{"compound": "amino-functionalized HfO2(001) (monoclinic phase, μ-NH2 coverage 3.8/nm², μ-OH coverage 3.8/nm²)", "system": "reaction Ru(EtCp)2 → Ru(EtCp)* + EtCp* (Ru(EtCp)2 = bis(ethylcyclopentadienyl)ruthenium), 1.06 nm² cell, gas at 10 Pa", "method": "transition-state theory on optB88-vdW//r2SCAN+rVV10", "remark": "r2SCAN+rVV10 missed its lab check on sticking probabilities; a lower path may exist; crowded by its periodic images; the slab has a lower form; with estimated vibrations", "log10[k(250 °C)/s⁻¹] for the adsorbed precursor state reacting": -16.8}